DFT results

indium monotelluride, freestanding sheet, double layer, interlayer rotation 180°, Te–Te eclipsed across the interface by r2SCAN+rVV10 -> ionization potential 5.44 eV
yttrium scandate (space group P6₃/mmc) by PBE -> formation energy -3.55 eV per atom
gallium(II) sulfide, freestanding sheet, bilayer, 180° twist, S above a hollow site by rev-vdW-DF2 -> calculated band gap 2.03 eV
ordered CsSn₀.₅Ge₀.₅I₂Br (space group Pmmm), 1:1 superlattice by PBEsol -> mean distance from Sn to its 6 nearest neighbours 3.041 Å